Q: What does DFT (PBEsol) give for tungsten-on-silicon-site plus silicon monovacancy pair in tetragonal tungsten disilicide (I4/mmm) (remark: the same calculation in r2SCAN missed its lab check on diffusion in compounds; may not be converged with the cell's size)?
A: The effective defect formation energy in the stoichiometric compound at 300 °C is 5.15 eV.